Computed values

SiO₂ on Si₀.₇₅Ge₀.₂₅(001) coherently strained to Si, Si dangling bond (backed by two Si and one Ge, a model of the Pb1 centre) near the interface, 1.0 Å into the Si0.75Ge0.25 from interface 1, total charge -1, reaction: Si-H + H in a bond of the channel → bare Si + H2
functional: HISS
remark: one path at one site in one model; the bonds that change differ from those named; the products have a lower arrangement; the same calculation in HSE06 missed its lab check
reverse activation energy: 1.24 eV

4H-silicon carbide, Hᵢ-Nᵢ, 4H polytype, charge +1, Cs symmetry, atom: the defect's N, with 1 C and 2 Si as neighbours
functional: r2SCAN
largest principal self-force constant with all other atoms frozen: 58.9 eV/Å²
middle eigenvalue of the on-site force-constant matrix with all other atoms held fixed: 35.2 eV/Å²
on-site force constant along the softest direction (all other atoms fixed): 6.52 eV/Å²

amorphous SiO₂ with 4.1 OH/nm², band of the rock of CH3 bonded to C (mixed with the rock of CH3 bonded to N; the highest in wavenumber of 3 such; 3 modes per cell) at the reacting site before the step O-H* + O-Hf(NEtMe)3* → (O)2Hf(NEtMe)2* + HNEtMe (earlier: Hf(NEtMe)4 binds at O-H and loses NEtMe as HNEtMe), 1.5 nm² surface cell
functional: PBEsol
remark: such values missed their lab check in r2SCAN+rVV10; one small patch, and a learned potential made the glass
harmonic band position averaged over modes with intensities as weights: 1046 1/cm

β-Si3N4(0001) with 6.0 NH2 and 6.0 NH per nm², etch step (*N)2(*NH)SiF + PF3(g) → (*N)2SiF2 + *NH(PF2) (PF3 breaking the Si-N back bond (to *NH)), 1.50 nm² cell
functional: RPBE//r2SCAN+rVV10
remark: not checked against measurements
ΔE_rxn (separated reactants → product): 3.87 eV